amorphous SiO₂ film surface with an areal OH density of 4.1/nm², bis(ethylcyclopentadienyl)ruthenium adsorbed on a full inhibitor layer of benzotriazole (bound by benzotriazole + OH* → C6H4N3* + H2O; 2.1 per nm²), 1.45 nm² cell by r2SCAN+rVV10 (remark: not checked against measurements; one patch of a glass that a learned potential made; the slab has a lower form) → molecular adsorption energy (negative if bound) -1.05 eV
bare (110) face of molybdenum, bis(ethylcyclopentadienyl)ruthenium adsorbed on a full inhibitor layer of acetic acid (bound by AcOH → C2H3O* + O* + ½ H2; 3.9 per nm²), less one molecule per cell,, 1.54 nm² cell by rev-vdW-DF2//r2SCAN+rVV10 (remark: not checked against measurements) → molecular adsorption energy (negative if bound) -1.04 eV
p(2×2) asymmetric-dimer structure of clean Ge(100), PCl3 adsorbed, 1.28 nm² cell by rev-vdW-DF2//r2SCAN+rVV10 (remark: this method missed its lab check on desorption) → molecular adsorption energy (negative if bound) -0.72 eV
bare (110) face of tungsten, dicarbonyl(methylcyclopentadienyl)(nitrosyl)molybdenum adsorbed on a full inhibitor layer of bis(dimethylamino)dimethylsilane (bound by SiMe2(NMe2)2 → SiC4H12N* + C2H6N*; 1.3 per nm²), 1.48 nm² cell by r2SCAN+rVV10 (remark: not checked against measurements) → molecular adsorption energy (negative if bound) -0.67 eV
bare (111) face of copper, tetrakis(dimethylamido)hafnium adsorbed on a full inhibitor layer of butylamine (bound by BuNH2 → C4H10N* + ½ H2; 6.1 per nm²), less one molecule per cell,, 1.48 nm² cell by r2SCAN+rVV10 (remark: not checked against measurements) → molecular adsorption energy (negative if bound) -0.64 eV
bare Ru(0001), NH3 adsorbed, 1.01 nm² cell by RPBE//r2SCAN+rVV10 (remark: not checked against measurements) → molecular adsorption energy (negative if bound) -0.63 eV
amorphous HfO₂ film surface with an areal OH density of 6.7/nm², (cyclopentadienyl)tris(dimethylamido)hafnium adsorbed on a full inhibitor layer of trimethoxy(propyl)silane (bound by Si(nPr)(OMe)3 + H* → SiC5H13O2* + CH4O; 2.5 per nm²), 1.19 nm² cell by r2SCAN+rVV10 (remark: not checked against measurements; one patch of a glass that a learned potential made) → molecular adsorption energy (negative if bound) -0.72 eV
β-Si₃N₄(0001) with 6.0 OH/nm² and 6.0 NH/nm², MoCl5 adsorbed, 1.50 nm² cell by optB88-vdW//r2SCAN+rVV10 (remark: not checked against measurements; includes a surface proton's move; the slab has a lower form) → molecular adsorption energy (negative if bound) -1.64 eV
amorphous Al₂O₃ film surface with an areal OH density of 7.2/nm², MoO2Cl2 adsorbed on a full inhibitor layer of trichloro(propyl)silane (bound by Si(nPr)Cl3 + H* → SiC3H7Cl2* + HCl; 2.7 per nm²), 1.11 nm² cell by rev-vdW-DF2//r2SCAN+rVV10 (remark: not checked against measurements; one patch of a glass that a learned potential made; the slab has a lower form) → molecular adsorption energy (negative if bound) -0.62 eV
hydroxylated monoclinic ZrO2(-111), with 4.5 bridging OH per nm², MoO2Cl2 adsorbed on a full inhibitor layer of trimethoxy(propyl)silane (bound by Si(nPr)(OMe)3 + H* → SiC5H13O2* + CH4O; 2.3 per nm²), less one molecule per cell,, 1.33 nm² cell by rev-vdW-DF2//r2SCAN+rVV10 (remark: not checked against measurements) → molecular adsorption energy (negative if bound) -2.08 eV
bare TiN(100), bis(tert-butylimido)bis(dimethylamido)molybdenum adsorbed on a full inhibitor layer of 3-hexyne (bound by hexyne → C6H9* + ½ H2; 2.8 per nm²), 1.78 nm² cell by rev-vdW-DF2//r2SCAN+rVV10 (remark: not checked against measurements; its electronic state is in doubt) → molecular adsorption energy (negative if bound) -0.61 eV
bare (111) face of platinum, acetic acid adsorbed, 1.07 nm² cell by optB88-vdW//r2SCAN+rVV10 (remark: not checked against measurements; its electronic state is in doubt) → molecular adsorption energy (negative if bound) -0.69 eV
bare NiAl(110) slab, HfCl4 adsorbed, 0.92 nm² cell by rev-vdW-DF2//r2SCAN+rVV10 (remark: not checked against measurements) → molecular adsorption energy (negative if bound) -1.38 eV
W native oxide, modeled as a-WO₃ with 4.1 OH/nm², (benzene)(1,3-cyclohexadiene)ruthenium adsorbed, 1.46 nm² cell by optB88-vdW//r2SCAN+rVV10 (remark: not checked against measurements; one patch of a glass that a learned potential made) → molecular adsorption energy (negative if bound) -1.15 eV